{"compound": "YCuSe2", "space_group": "C2/m", "method": "r²SCAN", "Hill shear modulus [GPa]": 27.18, "Young's modulus (Voigt–Reuss–Hill average) [GPa]": 70.16, "Poisson's ratio (Hill)": 0.291, "longitudinal sound velocity v_l (polycrystalline) [km/s]": 4.071, "v_t (polycrystal) [km/s]": 2.212}